Computed values

crystal & case & functional & remark & ²⁹Si isotropic hf coupling (A$_{xx}$ + A$_{yy}$ + A$_{zz}$)/3 [MHz] & ²⁹Si dipolar hyperfine coupling T (A∥ = a$_{iso}$ + 2T) [MHz] \\
\hline
Si-I & point defect Hf$_{i}$, charge 0, spin 1, about C3v symmetry, nucleus: Si with 4 Si at 2.33 to 2.35 Å, 4.54 Å from the atom with the most spin, mean of 6 alike & PBEsol on HSE06 geometries & the ground state is unsure; sensitive to the k-mesh; the isotropic part lacks core polarization & -11.9 & -0.11 \\